1. Ba2Pd5Ge4 (space group Cmce, orthorhombic), structure optimized with r2SCAN, axes chosen so that b > a > c: LAK + Boltzmann transport with a constant mean free path (remark: the same calculation in r2SCAN missed its lab check; so anisotropic that a polycrystal's value can lie far from the mean) ordinary weak-field Hall coefficient at 295 K (negative if electron-like) (field along a) -1.09 ×10⁻¹⁰ m³/C, ordinary weak-field Hall coefficient at 295 K (negative if electron-like) (field along b) 4.69 ×10⁻¹⁰ m³/C, ordinary weak-field Hall coefficient at 295 K (negative if electron-like) (field along c) 2.62 ×10⁻¹⁰ m³/C, ordinary weak-field Hall coefficient at 295 K (negative if electron-like) (averaged over directions) 2.07 ×10⁻¹⁰ m³/C